DFT results

The bound N–vacancy pair, with the vacancy on the Si site, in Ni3Si in Pm-3m (N next to 1 Si and 4 Ni, including the vacancy's formation, N taken from NH3 with release of H2, removed Si referred to the pure element) was studied in r2SCAN+rVV10 on rescaled r2SCAN geometries (remark: not checked against measurements), where its solution energy (without zero-point energy) equals 5.61 eV and its solution energy (with zero-point energy from r2SCAN) equals 5.20 eV.

The bound vacancy–fluorine pair in W in Im-3m (F next to 5 W, including the vacancy's formation, F taken from F2 gas) was studied in r2SCAN (remark: not checked against measurements), where its solution energy (without zero-point energy) equals 2.23 eV and its solution energy (with zero-point energy) equals 2.24 eV.

Ru replacing Zr (Ru_Zr) in ZrC in Fm-3m was studied in optB86b-vdW on r2SCAN geometries (remark: not checked against measurements), where its solution energy (against bulk Ru and bulk Zr) equals 4.20 eV.

interstitial W in amorphous Ir45Ta55 (relaxed from the largest voids, mean over sites) was studied in RPBE on r2SCAN geometries (remark: not checked against measurements; a learned potential made the glass), where its solution energy (against bulk W) equals 0.70 eV and its solution energy at the easiest hop's saddle (against bulk W) equals 2.21 eV.

interstitial La in amorphous LaAlO3 (charge +3, Fermi level at mid-gap, mean over cells' lowest sites) was studied in r2SCAN (remark: not checked against measurements; a learned potential made the glass), where its solution energy (against bulk La) equals -4.01 eV and its solution energy (against a free La atom) equals -7.94 eV.

Within DD-PBE0 on r2SCAN geometries, an extra Ru atom in amorphous HfAl2O5 (charge +4, Fermi level at mid-gap, mean over cells' lowest sites) (remark: not checked against measurements; a learned potential made the glass; the glass settled further in some cells) is found to have a solution energy (against a free Ru atom) of -1.21 eV.

Within DD-PBE0 on r2SCAN geometries, a single Zn atom inserted into an amorphous SiCN:H network with 39 at.% H (charge 0, mean over cells' lowest sites) (remark: not checked against measurements; the glass is a bond-switching model) is found to have a solution energy (against a free Zn atom) of -0.41 eV.

H at an interstitial site (H_i) in Pd2Si in P-62m (most stable site, H taken from H2 gas) was studied in RPBE on rescaled r2SCAN geometries (remark: not checked against measurements), where its solution energy (without zero-point energy) equals 0.79 eV and its solution energy (with zero-point energy from r2SCAN) equals 0.80 eV.

B at an interstitial site (B_i) in WSi2 in I4/mmm (most stable site, B next to 4 Si and 4 W, B taken from B2H6 with release of H2) was studied in PBEsol on rescaled r2SCAN geometries (remark: not checked against measurements), where its solution energy (without zero-point energy) equals 2.82 eV and its solution energy (with zero-point energy from r2SCAN) equals 2.50 eV.

Cu replacing Si (Cu_Si) in Ti3SiC2 in P6_3/mmc was studied in RPBE on r2SCAN geometries (remark: not checked against measurements), where its solution energy (against bulk Cu and bulk Si) equals 1.10 eV.

an extra Na atom in amorphous Al2O3 (charge +1, Fermi level at mid-gap, mean over cells' lowest sites) was studied in DD-PBE0 on r2SCAN geometries (remark: not checked against measurements; a learned potential made the glass), where its solution energy (against a free Na atom) equals -2.98 eV.

Within RPBE on rescaled r2SCAN geometries, the bound H–vacancy pair, with the vacancy on the C site, in Mo2C in Pbcn (H next to 6 Mo, including the vacancy's formation, H taken from H2 gas, removed C referred to the pure element) (remark: not checked against measurements) is found to have a solution energy (without zero-point energy) of 0.68 eV and a solution energy (with zero-point energy from r2SCAN) of 0.71 eV.

Within r2SCAN+rVV10 on r2SCAN geometries, an extra Ru atom in amorphous SiOₓ with x = 1.5 (charge -1, Fermi level at mid-gap, mean over cells' lowest sites) (remark: not checked against measurements; the glass is a bond-switching model) is found to have a solution energy (against bulk Ru) of 2.24 eV and a solution energy (against a free Ru atom) of -4.43 eV.

an extra Mo atom in amorphous HfSiO4 (charge +2, Fermi level at mid-gap, mean over cells' lowest sites) was studied in HSE06 on r2SCAN geometries (remark: not checked against measurements; a learned potential made the glass), where its solution energy (against a free Mo atom) equals -4.02 eV.

One CO molecule in low-k organosilicate glass (SiCOH) with a 1:3 CH3:Si ratio (Si30C10O55H30 supercell) (at one cell's lowest site, centred 3.27 Å from the nearest atom of the undisturbed glass, closest contact O to H 2.89 Å) was studied in r2SCAN+rVV10 (remark: not checked against measurements; the glass is a bond-switching model; a lower site may be missing), where its solution energy (from the free gas, negative if bound) equals -0.28 eV and its zero-point correction to the solution energy equals 0.02 eV.

One HCl molecule in a-Si4O5N2 (at one cell's lowest site, centred 2.72 Å from the nearest atom of the undisturbed glass, closest contact H to O 2.23 Å) was studied in PBE0-D3(BJ) on r2SCAN+rVV10 geometries (remark: not checked against measurements; a learned potential made the glass; for the intact gas, which may also react with the glass), where its solution energy (from the free gas, negative if bound) equals -0.18 eV.

Within PBEsol on r2SCAN geometries, Mo replacing Al (Mo_Al) in TiAl3 in I4/mmm (the lowest of the inequivalent sites, rich limits set by the pure elements or spontaneous vacancies, ignoring other compounds) (remark: not checked against measurements) is found to have a solution energy (Ti-rich, Mo from bulk Mo) of 0.44 eV and a solution energy (Al-rich, Mo from bulk Mo) of 0.98 eV.

Within PBEsol on r2SCAN geometries, an extra Mo atom in borosilicate glass with four B to 15 Si (charge +2, Fermi level at mid-gap, mean over cells' lowest sites) (remark: not checked against measurements; the glass is a bond-switching model) is found to have a solution energy (against bulk Mo) of 6.56 eV and a solution energy (against a free Mo atom) of -0.55 eV.

Within PBEsol on rescaled r2SCAN geometries, N at an interstitial site (N_i) in AuAl2 in Fm-3m (most stable site, N taken from NH3 with release of H2) (remark: not checked against measurements) is found to have a solution energy (without zero-point energy) of 2.51 eV and a solution energy (with zero-point energy from r2SCAN) of 2.09 eV.

interstitial Ta in amorphous WN (relaxed from the largest voids, mean over sites) was studied in PBEsol on r2SCAN geometries (remark: not checked against measurements; a learned potential made the glass), where its solution energy (against bulk Ta) equals -1.54 eV.

Within PBEsol on rescaled r2SCAN geometries, Ar at an interstitial site (Ar_i) in Al3Sc in Pm-3m (most stable site, Ar takes a site of Al and pushes that atom out, Ar next to 9 Al and 4 Sc, host Al displaced off the lattice sites, Ar taken from Ar gas) (remark: not checked against measurements; the small cell strains the interstitial, raising its energy) is found to have a solution energy (without zero-point energy) of 7.83 eV and a solution energy (with zero-point energy from r2SCAN) of 7.85 eV.

Within r2SCAN on r2SCAN+rVV10 geometries, one CO2 molecule in amorphous SiOCN with 11% H (modelled as Si40O40N18C10H14) (at one cell's lowest site, centred 2.85 Å from the nearest atom of the undisturbed glass, closest contact O to H 2.18 Å) (remark: not checked against measurements; the glass is a bond-switching model; for the intact gas, which may also react with the glass) is found to have a solution energy (from the free gas, negative if bound) of -0.22 eV.

an extra Ir atom in amorphous Ta39Al14N47 (relaxed from the largest voids, mean over sites) was studied in RPBE on r2SCAN geometries (remark: not checked against measurements; a learned potential made the glass; the glass settled further at some sites), where its solution energy (against bulk Ir) equals 0.82 eV.

interstitial W in amorphous NbN (relaxed from the largest voids, mean over sites) was studied in r2SCAN (remark: not checked against measurements; a learned potential made the glass; the glass settled further at some sites), where its solution energy (against bulk W) equals 1.40 eV.